Simulation summary

beta-Si3N4 [P63/m], Hf on Si's site, charge 0, atom: N with 2 Si at 1.69 Å and 1 Hf at 1.99 Å, 2.0 Å from the defect by r2SCAN -> Bader charge of N (ground state) -2.12 e, change in the Bader charge of N (from the perfect crystal) 0.19 e